Computed values

Within r2SCAN+rVV10//rev-vdW-DF2, CH3C(CH2)NCHCHN adsorbate on NiAl(100), Al-terminated (remark: the same calculation in rev-vdW-DF2 missed its lab check) is found to have a formation energy w.r.t. CH4(g) + NH3(g) + H2(g) of 3.88 eV.

The reaction N2H4(g) → NH2* + NH2* (dissociative adsorption; NH2 goes to the In adatom and NH2 to the N rest atom) at an adatom and the nearest rest atom (bare In and bare N) on clean InN(000-1) with a 2×2 In-adatom reconstruction (surface cell area 1.30 nm²) was studied in HSE06-D3(BJ)//r2SCAN+rVV10 (remark: not checked against measurements), where its E_ads of the unreacted molecule (negative = bound) equals -1.54 eV and its overall reaction energy, from the separated reactants to the product equals -2.55 eV.

In dopant at the fcc-Cu Σ7(111) twist GB (solute concentration at the boundary of 1 atom/1.16 nm²) was studied in DFT-r2SCAN (remark: this method missed its lab check), where its minimum segregation energy over all sites, relative to a substitutional site in bulk Cu (negative if bound) equals -0.27 eV.

Within r2SCAN on r2SCAN+rVV10 geometries, a C atom (bonded to 3 H and C, and to Hf of the surface) of intact adsorbed AlMe2(OiPr) on fluorinated m-HfO2(-111) at a coverage of 18.3 F atoms nm⁻² (adsorbed at a surface density of 0.76 × 10¹⁴ per cm²) (remark: the surface is metastable, as it has a lower form; a bond of the surface opens) is found to have a Bader effective charge of carbon in the ground state of -0.12 e, a Bader charge on C in the core-hole state, including the charge of the hole of -1.16 e and a change in adsorbate Bader electron population from the ground state to the core-hole state (overestimates electron transfer) of 0.10.

Within r2SCAN+rVV10, a regular silicon–oxygen bond near the interface of SiO2 on Si0.75Ge0.25(001) strained to silicon (0.6 Å into the Si0.75Ge0.25 from interface 1, total charge 0, reaction: Si-O + HF → Si-F + H-O) (remark: one path at one site in one model; not checked against measurements) is found to have an initial-state energy relative to the isolated neutral site and gas-phase HF of -0.22 eV, an energy of the transition state with respect to the neutral site plus free HF of 0.83 eV and a final-state energy relative to the isolated neutral site and gas-phase HF of 0.48 eV.

Within r2SCAN-D4/SMD//B3LYP-D4 with 12 explicit outer waters, the aqueous [TiCl3(H2O)3]⁺/[TiCl3(H2O)3] redox couple (remark: the method's mean absolute error on like measurements is 0.30 V) is found to have an E° vs SHE of -0.02 V.

An O atom (in C4MoO4; bonded to C) of reacted Mo(CO)6 (split into C4MoO4 (on Ti), C (on Ti), O (on Ti) and CO (on Ti)) on bare Ti(0001) slab (adsorbed at a surface density of 0.84 × 10¹⁴ per cm²) was studied in r2SCAN ΔSCF on r2SCAN+rVV10 geometries (remark: not checked against measurements; other products may be lower), where its initial-state part of the O 1s shift (relative to O bonded to C in gaseous hexacarbonylmolybdenum, after adding the adsorbate-free surface's work function) equals -0.79 eV.

Within RPBE on r2SCAN geometries, Fe diffusing by the vacancy mechanism in Mo3Si (No. 223) (substitutional on the Mo site, paired with a Mo vacancy, chemical potentials limited by the elemental phases or spontaneous vacancy formation, competing compounds neglected) (remark: the same calculation in r2SCAN missed its lab check; an upper bound; diffusion in real samples may be far faster) is found to have a Q with thermal equilibrium vacancies (Mo-rich limit) of 4.03 eV and a Q with thermal equilibrium vacancies (Si-rich limit) of 3.62 eV.

The Co interstitial in InSb was studied in DD-RSH-CAM (remark: a lower state may be missing; a further charge may be stable; this method missed its lab check), where its minimum stable charge state equals 0.00 e.

Within DD-RSH-CAM, Ce on Mg's site in MgZnO2 (Pmc21) (an ordered alloy) (remark: less sure for a partly filled d or f shell; the host's gap may be too wide; not checked against measurements) is found to have a charge-state transition level (2+/+) referenced to the VBM of 3.13 eV and a charge-state transition level (2+/+) under the CBM of 2.60 eV.

Within HSE06 on r2SCAN geometries, an O atom (bonded to 1 In, 2 Ga and 1 Zn; 3.16 Å from the defect) at interstitial H (charge -1; as a hydroxyl; nearest metals Zn at 2.5 Å, Ga at 2.5 Å, Zn at 2.6 Å, Ga at 2.7 Å and Zn at 2.8 Å) in a-In–Ga–Zn–O with cation ratio In:Ga:Zn = 1:1:2 (remark: such values missed their lab check; a learned potential made the glass; metals trap two of the electrons, and in HSE06 such forms are almost never as stable as charge +1; includes a lasting rearrangement of the glass) is found to have a NQCC C_Q for ¹⁷O of -2.92 MHz.

the gas-phase dissociative ionization e⁻ + BMe2(hfac) → BMe(hfac) + CH3⁺ + 2 e⁻ (hfac: hexafluoroacetylacetonato) was studied in r2SCAN-D4//ωB97X-D3(BJ) (remark: not checked against measurements), where its thermodynamic threshold (T = 0 K) equals 11.61 eV.